Within PET-OMat-S (machine-learned potential), Ge3SiC in R3m, rhombohedral is found to have a wavenumber of the lowest-lying optical phonon at the Brillouin zone centre (negative if imaginary) of 51.80 cm⁻¹.

GeSi5 in I-4m2, tetragonal (-1.5% biaxial strain in the (001) plane) was studied in Tersoff (force field), where its cell volume per atom equals 20 Å³/atom.